Simulation summary

Task: estimate the DD-RSH-CAM with spin-orbit coupling result for KLi₂As (Pmmn).
Answer: calculated excess of the least direct gap over the band gap by DD-RSH-CAM 0.00 eV

Q: What does DD-RSH-CAM with spin-orbit coupling give for HgZn₃Te₄ (I4̄2m)?
A: The calculated excess of the least direct gap over the band gap by DD-RSH-CAM is 0.00 eV.